FeTa₅ [P4/mmm, tetragonal], (110) facet, 9.0 Å thick
functional: HSE06 hybrid DFT
calculated E_gap: 0.00 eV

Sc2PBi [P63/mmc], (11-20) surface, 9.4 Å film
functional: r2SCAN+SOC
workfunction: 4.02 eV

ZrCl₂Br₂ [P2/c, monoclinic]
functional: r2SCAN+D3(BJ)
mean Zr–neighbor distance (6 nearest neighbors): 2.548 Å

KTe [P6₃/mmc, hexagonal]
functional: DFT-LDA
calculated maximum bandgap in the neighbourhood of the Fermi energy: 0.521 eV
calculated highest occupied to lowest unoccupied eigenvalue gap: 0.521 eV

Ni₄Pt₃Ge₄ [P3m1, trigonal], substitutional Fe on the Pt site (14-fold site), 1 out of 9
functional: GGA-PBEsol
remark: doubtful
energy of substitution: 0.46 eV

Rb4AuBr3 [Cmmm], neutral Rb interstitial, 32-atom cell
functional: HSE06 hybrid DFT
calculated maximum bandgap in the neighbourhood of the Fermi energy: 3.427 eV
calculated highest occupied to lowest unoccupied eigenvalue gap: 0.230 eV
M_tot per cell: 1 μ_B
max. atomic spin moment ms: 0.043 μ_B

rutile PbO₂, substitutional Cu on the Pb site, 1 out of 8
functional: r2SCAN+rVV10
remark: doubtful: the moment doesn't fit the electron count, so bands are partly filled on this k-mesh
M_tot per cell: 0.531 μ_B
max. atomic spin moment ms: 0.242 μ_B

CuCsSe₄ [P2₁2₁2₁, orthorhombic], neutral Cu-site vacancy, simulation box of 48 atoms
functional: r2SCAN meta-GGA
remark: doubtful
M_tot per cell: 0.480 μ_B
max. atomic spin moment ms: 0.043 μ_B

RhCaSi [P4/nmm, tetragonal]
functional: GGA-PBEsol
V/N: 19.1 Å³/atom

Ba₂CdAsBi [Cmc2₁, orthorhombic], (110) facet, 13.7 Å thick
functional: HSE06 hybrid DFT
surface energy per unit area: 0.60 J/m^2

Mg₃CaO₄ [Pmmm, orthorhombic], substitutional N on the O site (site 2 of 3), 1 out of 16
functional: r2SCAN meta-GGA
M_tot per cell: 1 μ_B
max. atomic spin moment ms: 0.688 μ_B

Sn₈Cu₇Au [P2/m, monoclinic], substitutional Bi on the Sn site (site 3 of 3), 1 out of 16
functional: r2SCAN meta-GGA
energy of substitution: 0.37 eV

PtY₂Si [Amm2, orthorhombic], (010) facet, 9.9 Å thick
functional: PET-OMAD-S (machine-learned potential)
surface energy per unit area: 1.33 J/m^2

MgZrGa6 [P4/mmm], neutral Zr vacancy, 32-atom cell
functional: HSE06 hybrid DFT
density of states N(E) averaged over approximately EF ± 0.4 eV: 0.329 states/eV per atom

AuScBaS₃ [Cmcm, orthorhombic], (110) facet, 11.3 Å thick
functional: HISS
calculated E_gap: 2.82 eV

Zn₂HgMgTe₄ [P3m1, trigonal], neutral Te-site vacancy (next to 3 Hg and 1 Zn), simulation box of 32 atoms
functional: r2SCAN meta-GGA
mean outward NN displacement Δr around the defect: -0.376 Å
largest displacement of a host atom: 0.745 Å